Q: What does HSE06 give for H_i near the interface of Si₀.₅Ge₀.₅ pseudomorphically grown on Si(001) (distance from interface 1 7.4 Å into Si₀.₅Ge₀.₅, charge +1 structure bonded to 1 Ge + 1 Si, charge -1 structure bonded to 1 Si) (remark: one site in one model; a metastable level; this method missed its lab check)?
A: The transition level above valence band of Si0.5Ge0.5 (+1/0) is 0.52 eV, the transition level below conduction band of Si0.5Ge0.5 (+1/0) is 0.21 eV, the transition level above valence band of Si (+1/0) is 1.03 eV and the transition level below conduction band of Si (+1/0) is 0.09 eV.